According to HSE06, interstitial W in 3C-SiC (space group F-43m) (remark: a lower state may be missing; spin-orbit coupling matters here, and is left out; less sure for a partly filled d or f shell; this method missed its lab check) has a (+3/+2) thermodynamic transition level above the valence band edge of 0.67 eV, a (+3/+2) thermodynamic transition level below the conduction band edge of 1.56 eV, a (+2/+1) thermodynamic transition level above the valence band edge of 1.06 eV, a (+2/+1) thermodynamic transition level below the conduction band edge of 1.17 eV, a (+1/0) thermodynamic transition level above the valence band edge of 1.83 eV and a (+1/0) thermodynamic transition level below the conduction band edge of 0.39 eV.
According to G0W0 from r2SCAN + r2SCAN relaxation energies, a Mo interstitial defect (Moᵢ) in t-HfO₂ (remark: a lower state may be missing; less sure for a partly filled d or f shell; a charge may not be stable; the host's gap may be too narrow; not converged with the cell's size; not checked against measurements) has a (+2/+1) thermodynamic transition level above the valence band edge of 4.63 eV and a (+1/0) thermodynamic transition level above the valence band edge of 4.73 eV.
According to r2SCAN with HSE06 band edges, Cu substituting for Ga (Cu_Ga) in monoclinic Ga₂O₃ (Wyckoff position 4i, 6-fold coordinated by O, average bond length 2.00 Å) (remark: less sure for a partly filled d or f shell; the host's gap may be too narrow; this method missed its lab check) has a (0/−1) thermodynamic transition level above the valence band edge of 2.65 eV and a (0/−1) thermodynamic transition level below the conduction band edge of 1.54 eV.
According to r2SCAN+rVV10 with HSE06 band edges, Gd substituting for Mo (Gd_Mo) in molybdenite (MoS₂) (space group P6₃/mmc, #194) (remark: a charge may not be stable; this method missed its lab check; 4f levels left out) has a (−2/−3) thermodynamic transition level above the valence band edge of 1.41 eV and a (−2/−3) thermodynamic transition level below the conduction band edge of 0.07 eV.
According to HSE06, a Mo interstitial defect (Moᵢ) in Si (total magnetic moment 1 μB for q = +1 and 0 μB for q = 0) has a (+1/0) thermodynamic transition level above the valence band edge of 0.30 eV and a (+1/0) thermodynamic transition level below the conduction band edge of 0.84 eV. As measured, Si (Fd-3m) has a defect level above the valence band of 0.28 eV (single crystal, for Mo, single donor, interstitial Mo, average of several groups' results) and a defect level above the valence band of 0.28 eV (for Mo, donor, interstitial).
According to DD-RSH-CAM, Re substituting for Zn (Re_Zn) in Ga1 In1 O4 Zn1 (space group R3m, #160) (remark: spin-orbit coupling matters here, and is left out; less sure for a partly filled d or f shell; the host's gap may be too wide) has a (+4/+3) thermodynamic transition level above the valence band edge of 1.69 eV, a (+4/+3) thermodynamic transition level below the conduction band edge of 2.78 eV, a (+3/+2) thermodynamic transition level above the valence band edge of 3.52 eV and a (+3/+2) thermodynamic transition level below the conduction band edge of 0.95 eV.
At the HSE06 level, Ge on Si's site next to a vacancy of N in β-Si3N4 (space group P63/m) (on the N site with 3 Si neighbours at a mean 1.73 Å, net spin 0 μB at charge +3 and 1 μB at charge +2) (remark: one charge is never the lowest (negative U)) shows a (+3/+2) thermodynamic transition level above the valence band edge of 0.58 eV and a (+3/+2) thermodynamic transition level below the conduction band edge of 5.19 eV.